DFT results

compound & space group & functional & calculated E$_{g}$ (direct) [eV] & calculated E$_{g}$^SOC [eV] \\
\hline
AuInSe2 & P42/m & HSE06 & 3.46 & 3.07 \\